Computed values

ordered In0.875Ga0.125Sb in Pmm2, No. 25, neutral missing Sb atom (v_Sb) (site 2 of 6), 32-atom simulation cell, with respect to the elemental phases by HSE06 (remark: doubtful: it includes the strain energy of another functional's geometry) → E_form 2.77 eV
Ga7As5Sb2 in P1, No. 1, neutral missing Sb atom (v_Sb) (site 2 of 2), 28-atom simulation cell, with respect to the elemental phases by HSE06 (remark: doubtful: it includes the strain energy of another functional's geometry) → E_form 3.04 eV
Si6C5Ge in C222, No. 21, neutral interstitial C (C_i), 72-atom simulation cell, with respect to the elemental phases by r2SCAN+SOC (remark: doubtful: it includes the strain energy of another functional's geometry) → E_form 4.18 eV
V3Mo5 intermetallic in Im-3m, No. 229, neutral missing vanadium atom (Va_V), 32-atom simulation cell, Mo-rich chemical potentials by r2SCAN+SOC → E_form 3.67 eV
Ge5Si2 in R3m, neutral Ge vacancy (site 1 of 10), 42-atom cell, Si-rich by PBEsol (remark: doubtful) → E_form 2.18 eV
vanadium molybdenum fluoride VMoF6 in R-3, No. 148, neutral missing vanadium atom (Va_V), 32-atom simulation cell, with respect to the elemental phases by r2SCAN → E_form 5.40 eV
TaNb14Sn intermetallic in P4/mmm, No. 123, neutral missing Nb atom (v_Nb) (site 4 of 5), 32-atom simulation cell, with respect to the elemental phases by PBEsol → E_form 2.46 eV
HgRb2C4N4 in I41/amd, No. 141, neutral C on the N site (C_N), 44-atom simulation cell, with respect to the elemental phases by r2SCAN+rVV10 → E_form 5.03 eV
Zr5Pb3 intermetallic in P63/mcm, No. 193, neutral Pb on the Zr site (Pb_Zr) (5-fold site), 32-atom simulation cell, Pb-rich chemical potentials by vdW-DF-C09 (remark: doubtful: it includes the strain energy of another functional's geometry) → E_form 1.19 eV
Ca2MnRh3 intermetallic in R-3m, No. 166, neutral missing Mn atom (v_Mn), 36-atom simulation cell, with respect to the elemental phases by MACE-MPA-0 (machine-learned potential) → E_form 1.20 eV
ZrPd12Bi3 intermetallic in P4/mmm, No. 123, neutral missing Bi atom (v_Bi) (site 2 of 2), 32-atom simulation cell, with respect to the elemental phases by r2SCAN-L (remark: doubtful: it includes the strain energy of another functional's geometry) → E_form 1.05 eV
Sn2Ge3SSe4 in Cm, No. 8, neutral missing Ge atom (v_Ge) (site 3 of 3), 30-atom simulation cell, with respect to the elemental phases by LDA (remark: doubtful: it includes the strain energy of another functional's geometry) → E_form 0.62 eV
Ga2ZnSSe3 in P1, No. 1, neutral interstitial Ga (Ga_i), 35-atom simulation cell, with respect to the elemental phases by PBEsol → E_form 2.38 eV
Sc6InGa5 in Immm, neutral Sc vacancy (next to 6 Ga, 2 In and 6 Sc), 24-atom cell, from the pure elements by r2SCAN → E_form 1.03 eV
IrCuIn4 intermetallic in Fmmm, No. 69, neutral missing Ir atom (v_Ir), 24-atom simulation cell, with respect to the elemental phases by PBEsol → E_form 0.86 eV
NbW in P4/nmm, neutral W vacancy, 32-atom cell, W-rich by r2SCAN → E_form 3.83 eV
GaIn7Se6S2 in Pm, No. 6, neutral missing In atom (v_In) (site 4 of 7), 32-atom simulation cell, with respect to the elemental phases by MACE-MPA-0+D3(BJ) (machine-learned potential) → E_form 2.10 eV
lead tin selenide PbSnSe2 in P-1, No. 2, neutral Pb on the Sn site (Pb_Sn) (site 1 of 2), 24-atom simulation cell, with respect to the elemental phases by PBEsol → E_form -0.16 eV
Zn4Cd4S5Te3 in P3m1, No. 156, neutral missing Zn atom (v_Zn) (next to 4 Te), 48-atom simulation cell, with respect to the elemental phases by PBEsol → E_form 1.42 eV
Ca6ZnAl intermetallic in C2/m, No. 12, neutral Ca on the Zn site (Ca_Zn), 32-atom simulation cell, with respect to the elemental phases by HSE06 (remark: doubtful: it includes the strain energy of another functional's geometry) → E_form 0.76 eV
Ta13W3 intermetallic in Amm2, No. 38, neutral interstitial O atom (O_i), 32-atom simulation cell, Ta-rich chemical potentials by HSE06 (remark: doubtful: it includes the strain energy of another functional's geometry) → E_form -3.96 eV
manganese palladium oxide MnPd2O6 in P-31m, No. 162, neutral missing O atom (v_O), 27-atom simulation cell, with respect to the elemental phases by PBEsol (remark: doubtful: it includes the strain energy of another functional's geometry) → E_form 2.00 eV
fcc zirconium, neutral interstitial Zr (Zr_i), 27-atom simulation cell, with respect to the elemental phases by PBEsol → E_form 4.12 eV
Mg2Cd3Zn3O8 in Pm, neutral O vacancy (site 2 of 8), 32-atom cell, from the pure elements by PBEsol → E_form 3.26 eV
NbS2F2 in P-1, No. 2, neutral interstitial S (S_i), 30-atom simulation cell, with respect to the elemental phases by r2SCAN+rVV10 → E_form 1.77 eV
Na3BrI2 in Immm, No. 71, neutral I on the Br site (I_Br), 30-atom simulation cell, with respect to the elemental phases by r2SCAN+D3(BJ) → E_form 0.54 eV
NbCoNiAl intermetallic in F-43m, No. 216, neutral missing Nb atom (v_Nb), 32-atom simulation cell, with respect to the elemental phases by r2SCAN (remark: doubtful) → E_form 2.15 eV
palladium gold tin antimonide Pd2AuSnSb in P3m1, No. 156, neutral Au on the Sb site (Au_Sb), 30-atom simulation cell, with respect to the elemental phases by BEEF-vdW (remark: doubtful: it includes the strain energy of another functional's geometry) → E_form 0.02 eV
Sc4SbTe3 in I4/mmm, No. 139, neutral missing Te atom (v_Te) (site 1 of 2), 32-atom simulation cell, with respect to the elemental phases by PET-MAD-S 1.6 (machine-learned potential) → E_form 3.65 eV
Nb6PdGa intermetallic in Pm-3, No. 200, neutral Pd on the Ga site (Pd_Ga), 32-atom simulation cell, with respect to the elemental phases by HSE06 (remark: doubtful: it includes the strain energy of another functional's geometry) → E_form -0.39 eV
Nb3CN2 in Cmc21, No. 36, neutral missing Nb atom (v_Nb) (next to 1 C and 5 N), 24-atom simulation cell, with respect to the elemental phases by vdW-DF-cx (remark: doubtful: it includes the strain energy of another functional's geometry) → E_form 3.54 eV
yttrium zirconium nitride Y5Zr3N8 in R-3m, No. 166, neutral missing N atom (v_N) (next to 4 Y and 2 Zr), 32-atom simulation cell, with respect to the elemental phases by PBEsol → E_form 4.05 eV